{"formula": "non-crystalline In–Ga–Zn oxide with [In]:[Ga]:[Zn] = 1:3:2", "case": "O atom (bonded to 1 In and 2 Ga at 1.87 to 2.20 Å), sample 1, generated by quenching, no defect introduced", "xc": "r2SCAN with semicore states", "remark": "such values missed their lab check; a learned potential made the glass", "¹⁷O quadrupolar coupling constant C_Q [MHz]": 4.90}